DFT results

## ordered Sn0.75Si0.25O2 (Cmmm), neutral oxygen vacancy (VO) (next to 3 Sn), pure-element reservoirs, 24-atom supercell
DFT-PBEsol results
formation energy: 4.2 eV

## NbSi2C3 (P3m1), neutral silicon vacancy (VSi) (site 2 of 2), pure-element reservoirs, 24-atom supercell
MACE-MPA-0 (machine-learned potential) results
formation energy: 5.6 eV

## MgHfB4 (Pmmm), neutral boron vacancy (VB) (site 1 of 2), pure-element reservoirs, 24-atom supercell
PET-OMAD-S (machine-learned potential) results
formation energy: 2.7 eV

## Fe3CoB2 (Fmm2), neutral iron vacancy (VFe) (next to 4 B, 3 Co and 8 Fe), biaxially strained by +1.6% in the (010) plane (tetragonal {110}), cell of 24 atoms, relative to the elemental phases
MACE-MPA-0 (machine-learned potential) results
formation energy: 2.0 eV